Computed values

4H-SiC (P63mc), P on C's site next to vanadium (V, which isn't a vacancy) on Si's site, 4H polytype, charge 0, spin 1, on the quasi-cubic site of C and the quasi-cubic site of Si, about C3v symmetry, nucleus: C with 4 Si at 1.93 to 1.94 Å and 1 V at 2.47 Å, 2.47 Å from the atom with the most spin
functional: DD-PBE0 on HSE06 geometries
isotropic ¹³C hyperfine coupling a: -2.44 MHz
axial ¹³C hyperfine coupling b (A∥ = a + 2b): 0.09 MHz
net spin on the atom (in its Voronoi cell): 0.027 electrons

carbon (C) (#227), oxygen on a lattice site adjacent to tin on a lattice site (OC–SnC), charge -1, spin 1/2, about C1 symmetry, nucleus: C with 4 C at 1.52 to 1.55 Å, 2.3 Å from the atom with the most spin
functional: HSE06 hybrid DFT
isotropic ¹³C hyperfine coupling a: 23.2 MHz
axial ¹³C hyperfine coupling b (A∥ = a + 2b): 2.43 MHz
net spin on the atom (in its Voronoi cell): 0.021 electrons
net s spin on the atom (in its PAW sphere): 0.003 electrons
net p spin on the atom (in its PAW sphere): 0.009 electrons